Simulation summary

- TiSi2 (Fddd), (011) surface, outer planes as cut: Si2/Ti2/Si2/Si2 at depths of 0.0/1.0/1.9/3.0 Å, axes: 4.8 × 8.3 × 8.5 Å: RPBE//rev-vdW-DF2 (remark: not checked against measurements) surface energy 1.7 J/m²
- beta-Si3N4 (P63/m), interstitial C, charge +1, C1 symmetry, local vibrational mode: the highest of 2, mainly a stretch of N-C: DFT (r2SCAN) isotope shift of the harmonic wavenumber (¹³C in place of ¹²C at the defect's C) -31.6 cm-1, isotope shift of the harmonic wavenumber (¹⁵N in place of ¹⁴N at an N 1.36 Å from the defect's C) -16.8 cm-1
- rutile GeO2 (P42/mnm), interstitial As: DD-RSH-CAM (remark: a lower state may be missing; the host's gap may be too wide; this method missed its lab check) transition level above valence band (+3/+1) 4.25 eV, transition level below conduction band (+3/+1) 0.98 eV
- bare tungsten(110), (cyclopentadienyl)tris(dimethylamido)hafnium adsorbed on a full inhibitor layer of hexafluoroacetylacetone (enol) (bound by Hhfac → C5HO2F6* + ½ H2; 2.0 per nm²), supercell area 1.48 nm², p_gas = 10 Pa: transition-state theory on rev-vdW-DF2//r2SCAN+rVV10 (remark: not checked against measurements; with estimated vibrations) log10 of the equilibrium fractional coverage by the intact molecule, ignoring reactions (250 °C) -8.2
- ZrO₂ in the tetragonal P42/nmc phase with 6.25% lanthanum and 6.25% niobium substitution on the cation sublattice, lattice-matched to the polar phase's (001) plane under 0% biaxial strain, own minimum-energy orientation, cation disorder from a single Zr₂₈La₂Nb₂O₆₄ SQS: r2SCAN+rVV10 density 6.075 g/cm³, effective polar phonon frequency 208 cm-1
- a-HfO₂ (6.7 OH/nm²), reaction O-[C8H11O2Si]* + Hf(NMe2)4 → O-Hf(NMe2)3* + [C8H11O2Si]NMe2* (Hf(NMe2)4 = tetrakis(dimethylamido)hafnium) at a full inhibitor layer of trimethoxy(phenyl)silane (bound by SiPh(OMe)3 + H* → SiC8H11O2* + CH4O; 2.5 per nm²), supercell area 1.19 nm², p_gas = 10 Pa: transition-state theory on ωB97M-V//r2SCAN+rVV10 (remark: not checked against measurements; from a constrained structure, not a true saddle; one patch of a glass that a learned potential made; with estimated vibrations) log10 of the rate constant of the reaction from the adsorbed state in s⁻¹ (250 °C) -32.6
- tetragonal LaPd₂Si₂ (#139): LAK (remark: not checked against measurements) product ρλ of resistivity and mean free path (constant mean free path, along a) 15.5 ×10⁻¹⁶ Ω m², product ρλ of resistivity and mean free path (constant mean free path, along c) 8.58 ×10⁻¹⁶ Ω m², product ρλ of resistivity and mean free path (constant mean free path, averaged over directions) 12.2 ×10⁻¹⁶ Ω m²
- layered hexagonal GaN doped with 33.3 cat% In, held flat, in-plane lattice fixed to that of wurtzite (0001) at +1% biaxial strain, one Ga₃₂In₁₆N₄₈ special quasirandom structure: r2SCAN+rVV10 (remark: not checked against measurements) energy relative to the wurtzite film 471.3 meV per formula unit
- elementary step MoOCl₄* → MoCl₄* + O* on H-covered Mo(110) with 10.7 preadsorbed H atoms per nm², supercell area of 1.12 nm²: harmonic transition-state theory on r2SCAN+rVV10//rev-vdW-DF2 (remark: the same calculation in rev-vdW-DF2 missed its lab check on clean surfaces' barriers; an adsorbed state may be short-lived; it may split as it lands; the layer rearranges into a higher form than its reference, and a lower one may exist; no saddle, as the path falls straight to the products; may be too fast, as any rise to the separated fragments isn't counted) log10 of the forward rate constant in s⁻¹ (200 °C) 11.6, log10 of the forward rate constant in s⁻¹ (300 °C) 11.7, log10 of the forward rate constant in s⁻¹ (400 °C) 11.8
- the reaction Ni(Me-amd)* + H* → Ni* + HMe-amd* on Ni/Si-terminated NiSi(111), HMe-amd: N,N'-dimethylacetamidine, Me-amd: N,N'-dimethylacetamidinate: harmonic transition-state theory on optB88-vdW//rev-vdW-DF2 (remark: the same calculation in rev-vdW-DF2 missed its lab check on barriers; the saddle is only one stage's, and another may be higher; DFT didn't follow the whole path) log10 of the forward rate constant in s⁻¹ (200 °C, per site at unit coverages) -3.4, log10 of the forward rate constant in s⁻¹ (300 °C, per site at unit coverages) -0.5, log10 of the forward rate constant in s⁻¹ (400 °C, per site at unit coverages) 1.5, log10 of the backward rate constant in s⁻¹ (300 °C, per site at unit coverages) 4.4
- elementary step HCHO* + * → CH₂* + O* on tetragonal MoSi₂(112) with Si termination: RPBE//rev-vdW-DF2 (remark: the surface itself rearranges) activation barrier from the adsorbed reactant 0.94 eV, energy of the transition state relative to the gas-phase reactant -0.24 eV
- gaseous WI5, name: tungsten pentaiodide: binary-encounter-Bethe (BEB) theory on Hartree-Fock orbitals with an ωB97M-V threshold (remark: not checked against measurements; its ionization threshold is unsure; Hartree-Fock's electronic state may differ from DFT's) total electron-impact ionization cross section at 10 eV 0.579 Å², total electron-impact ionization cross section at 12 eV 3.19 Å², total electron-impact ionization cross section at 15 eV 8.66 Å², total electron-impact ionization cross section at 20 eV 16.5 Å², total electron-impact ionization cross section at 30 eV 24.8 Å², total electron-impact ionization cross section at 50 eV 29.5 Å²